{"formula": "MgHg2Te3", "sg": "P3m1", "xc": "r²SCAN", "average electron effective mass [m_e]": 0.04}